Q: What does DFT (PBEsol) give for Fe6CdSi [R-3m, No. 166] (magnetic ordering: ferromagnetic)?
A: The mean atomic volume is 11.9 Å^3/atom.